Crystal	Case	Theory	Remark	Result
monoclinic hafnium oxide	Ta-Zr pair (Ta$_{\mathrm{Hf}}$–Zr$_{\mathrm{Hf}}$), 0 charge state, S = 1/2, symmetry close to C1	DD-PBE0 on HSE06 geometries	-	total net spin on hafnium atoms 0.06 electrons; total net spin on oxygen atoms 0.25 electrons; total net spin on tantalum atoms 0.67 electrons; total net spin on zirconium atoms 0.02 electrons
loss of H from cyclo[C(C(CH)(CH$_{3}$))CHCHC(CH$_{3}$)(O)CHCH]* to the surface, giving cyclo[C(C(CH)(CH$_{3}$))CCHC(CH$_{3}$)(O)CHCH]* + H*, on Ru(10-11)	-	r2SCAN+rVV10//rev-vdW-DF2	not checked against measurements	reaction energy for separately adsorbed reactants and products -0.42 eV
cubic aluminum antimonide	substitutional Pt impurity at the Al site (Pt$_{\mathrm{Al}}$)	HSE	spin-orbit coupling matters here, and is left out; less sure for a partly filled d or f shell; a charge may not be stable	trap level E$_{t}$ − E$_{v}$ (3-/2-) 1.71 eV; trap depth E$_{c}$ − E$_{t}$ (3-/2-) 0.05 eV
isolated slab with 6 metal-atom layers built from bulk antipolar Pbca Hf$_{0.5}$Zr$_{0.5}$O$_{2}$ in the (100) orientation	Miller indices referred to a 10.0 × 5.2 × 5.1 Å cell, alternating Hf and Zr planes, 2 O each replaced by 2 F per surface per 27 Å² cell	r2SCAN+rVV10	not checked against measurements; the bare film is only metastable	reaction energy ΔE$_{r}$ of the pristine film with HF, releasing H$_{2}$O, per O replaced by 2 F (negative if favourable) -2.676 eV; ionisation potential shift relative to the clean slab (measured from the bulk valence band maximum, averaged over the two faces) 0.13 eV
gaseous Ir(PH3)	name: (phosphine)iridium	G0W0@ωB97X-D3(BJ)//ωB97X-D3(BJ)	not checked against measurements	electron binding energy of occupied level 1, numbered downward from the highest with degenerate levels taken together 7.1 eV; electron binding energy of occupied level 2, numbered downward from the highest with degenerate levels taken together 7.5 eV; electron binding energy of occupied level 3, numbered downward from the highest with degenerate levels taken together 7.9 eV; electron binding energy of occupied level 4, numbered downward from the highest with degenerate levels taken together 8.0 eV; electron binding energy of occupied level 5, numbered downward from the highest with degenerate levels taken together 8.5 eV; electron binding energy of occupied level 6, numbered downward from the highest with degenerate levels taken together 12.7 eV
AlFI2 adsorbed on Al-terminated NiAl(100)	-	rev-vdW-DF2	this method missed its lab check on binding energies	harmonic Gibbs free energy of adsorption at 10 Pa and 200 °C -1.66 eV; harmonic Gibbs free energy of adsorption at 10 Pa and 300 °C -1.40 eV; harmonic Gibbs free energy of adsorption at 10 Pa and 400 °C -1.14 eV
V_O near the SiO$_{2}$/Al$_{0.25}$Ga$_{0.75}$N interface on the polar faces of Al$_{0.25}$Ga$_{0.75}$N	1.0 Å into a-SiO$_{2}$ from interface 1, where SiO$_{2}$ meets the metal-polar (0001) face of Al$_{0.25}$Ga$_{0.75}$N	HSE	one site in one model; shallow levels aren't counted; includes a wider rearrangement of the stack	charge state with minimum formation energy at the Al$_{0.25}$Ga$_{0.75}$N VBM 2 e
BAs (space group F-43m) doped with Si to 2.3×10²¹ cm⁻³ (6.25% substitution of As)	regularly spaced neutral dopants, constrained to the pristine r2SCAN cell, no SO coupling	HSE06 on r2SCAN geometries	not checked against measurements	dopant-induced VB edge shift (host-core reference) 0.278 eV; VBM spectral weight 98 %; atom-projected weight of Si at the valence band edge E$_{V}$ 4.3 %; doping-induced conduction band edge shift (aligned at the host cores) 0.128 eV; CBM spectral weight 99 %; Si contribution to the conduction band minimum 2.4 %
O vacancy with added 2 F near the interface of SiO2 on Si0.75Ge0.25(001) strained to Si	depth in Si$_{0.75}$Ge$_{0.25}$ = 0.3 Å, relative to interface 1	r²SCAN	one site in one model; shallow levels aren't counted; includes a wider rearrangement of the stack	sole stable charge state within the Si$_{0.75}$Ge$_{0.25}$ band gap 0.00 e
bixbyite yttrium oxide	N-vacancy pair (N$_{\mathrm{O}}$–v$_{\mathrm{Y}}$), charge 0, spin 1, on the Y site with 6 O at a mean 2.28 Å, about C1 symmetry, nucleus: Y with 5 O at 2.16 to 2.29 Å and 1 N at 2.70 Å, 2.7 Å from the atom with the most spin	DD-PBE0 on HSE06 geometries	-	local spin population from Voronoi analysis 0.020 electrons
H interstitial in 1:1:4 (In:Ga:Zn) amorphous In-Ga-Zn oxide	number of atoms: 156, sample index: 6, Fermi level: CBM, reference: ½H$_{2}$	HISS	a learned potential made the glass; not checked against measurements	E$_{form}$ at the most stable site (OH beside 2 trapped e⁻, q = -1) 0.25 eV
gaseous Ru(CO)4(SMe2)	name: tetracarbonyl(dimethyl sulfide)ruthenium	G0W0@ωB97X-D3(BJ)//ωB97X-D3(BJ)	not checked against measurements	electron binding energy of occupied level 13, numbered downward from the highest with degenerate levels taken together 16.3 eV; electron binding energy of occupied level 14, numbered downward from the highest with degenerate levels taken together 18.4 eV; electron binding energy of occupied level 15, numbered downward from the highest with degenerate levels taken together 18.8 eV; electron binding energy of occupied level 16, numbered downward from the highest with degenerate levels taken together 20.7 eV; electron binding energy of occupied level 17, numbered downward from the highest with degenerate levels taken together 23.7 eV; electron binding energy of occupied level 18, numbered downward from the highest with degenerate levels taken together 26.1 eV